First-principles data

| formula | space group | case | theory | remark | result |
|---|---|---|---|---|---|
| Zr₆HfSc | Amm2, no. 38 | - | MACE-MPA-0 (machine-learned potential) | - | average volume per atom 23.2 Å3/atom |
| GaAgS₂ (100) | Pmn2₁, no. 31 | 3.9 Å film | r2SCAN | - | surface energy per unit area 0.24 J/m2 |
| AgYSe₂ (112̄0) | P3̄m1, no. 164 | 12.1 Å film | HSE06 | - | electron affinity 3.50 eV |
| CoIr₃Si₂ (110) | Pmc2₁, no. 26 | 3.5 Å film | HSE06 | - | calculated bandgap energy 0.00 eV |
| TaZrSi | P4/nmm, no. 129 | Bᵢ× defect, 24-atom cell | r2SCAN+rVV10+SOC | - | N(E) within ~0.4 eV of EF 0.401 states/eV per atom |
| NiPdPtSc | Pmmm, no. 47 | V_Ni× defect, 32-atom cell | r2SCAN | - | N(E) within ~0.4 eV of EF 0.602 states/eV per atom; spin polarisation near the Fermi level -47.76 %; net μ_spin per cell 3.734 Bohr magnetons; highest spin magnetic moment among all atomic sites 0.599 Bohr magnetons |
| PtSrBaO₃ (100) | C2/m, no. 12 | 19.4 Å film | HSE06 | - | electron affinity 0.86 eV |
| Ag2Sn | - | (100) film, about 7 Å thick, with Bi for the outermost Sn | N12 | doubtful | N(E) within ~0.2 eV of EF 0.283 states/eV per atom |
| Pt₂MnSe₆ | - | Se_Pt× defect in a sheet, 27-atom cell | sX-LDA | - | net μ_spin per cell 9 Bohr magnetons; highest spin magnetic moment among all atomic sites 4.395 Bohr magnetons |
| Cd4AsSe2I | I-4 | - | HSE06 | - | calculated bandgap energy 1.35 eV |
| In₄Al₅GaAs₈Bi₂ | C2, no. 5 | - | AK13 | - | calculated bandgap energy 0.93 eV |
| SrCa11 | P4/mmm | Y substituting for Ca (site 3 of 5), 1 in 22 | mBEEF | - | N(E) within ~0.4 eV of EF 1.005 states/eV per atom |
| Co₃Fe₂ (0001) | R3̄m, no. 166 | 4.0 Å film | SevenNet-l3i5 (machine-learned potential) | - | surface energy per unit area 2.32 J/m2 |
| Li₂AgAsTe₄ | I4̄2m, no. 121 | - | PBEsol | - | formation energy from the elements -0.25 eV per atom |
| ZnMgCo₄Sc₂ | Amm2, no. 38 | - | r2SCAN | doubtful: the cells may be in different spin or electronic states, so their differences needn't come from the stated change | average volume per atom 13.4 Å3/atom |
| VCo2Ga3 | P4/mmm | Hg substituting for Ga (13-fold site), 1 in 12 | PBEsol | - | N(E) within ~0.4 eV of EF 0.680 states/eV per atom |
| La₄PS₃ | I4/mmm, no. 139 | - | r2SCAN | - | formation energy from the elements -2.34 eV per atom |
| CaLa2SbN | P4/mmm | - | PBEsol | - | N(E) within ~0.4 eV of EF 0.668 states/eV per atom |
| Sr3InAlSi2 | Imm2 | - | PBEsol | - | lowest ω_opt(Γ) (< 0 if imaginary) 70.78 cm^-1 |
| NiZr₂P₂ | P6₃/mmc, no. 194 | - | N12 | - | N(E) within ~0.2 eV of EF 0.184 states/eV per atom |
| NbNaO₃ | R3c, no. 161 | V_O× defect, 40-atom cell | r2SCAN | doubtful: the cells may differ in a second way, such as a distortion that only some of them made, so their differences needn't come from the stated change | greatest distance moved by any host atom 0.700 Å |
| Pd₃Rh | Pm3̄m, no. 221 | Hᵢ× defect, 32-atom cell, Pd-rich | r2SCAN | - | defect formation energy 0.02 eV |
| V3Pd6Cu2Ag | Cmmm | - | r2SCAN | - | mean nearest-neighbour (NN) distance of copper for a coordination number of 12 2.737 Å |
| Mg5GaSn | P4/mmm | Hg substituting for Ga, 1 in 8 | vdW-DF2 | doubtful | N(E) within ~0.4 eV of EF 0.288 states/eV per atom |
| SnGaMg₄ | - | (101) thin film, about 11 Å thick ({111} on the underlying cubic axes), with Cd for the outermost Mg | MS1 | doubtful | N(E) within ~0.2 eV of EF 0.408 states/eV per atom |
| PtMoTi₃ | Cmcm, no. 63 | - | PBEsol | - | lowest ω_opt(Γ) (< 0 if imaginary) 103.5 cm^-1 |
| CoYGe₂ (100) | Cmcm, no. 63 | 10.2 Å film | HSE06 | - | N(E) within ~0.2 eV of EF 0.483 states/eV per atom |
| Al₄N₂PAs | P3m1, no. 156 | - | HLE17 | - | N(E) within ~0.2 eV of EF 0.028 states/eV per atom |
| WZr₃N₆ | Cmc2₁, no. 36 | V_N× defect (site 3 of 4), 40-atom cell | HSE06 | - | calculated largest energy gap near the Fermi level 1.823 eV; calculated E_LUMO − E_HOMO 0.000 eV |
| AgScF₄ (010) | P2₁/c, no. 14 | 5.2 Å film | r2SCAN | - | ionisation energy 6.95 eV |
| Zn₂AgMg₄Sr | R3̄m, no. 166 | Cd_Ag defect, 14.3% Cd | r2SCAN+SOC | - | N(E) within ~0.4 eV of EF 0.410 states/eV per atom |
| AlMnSi (001) | P4/nmm, no. 129 | 5.7 Å film | LDA | - | E_vac − EF 4.66 eV |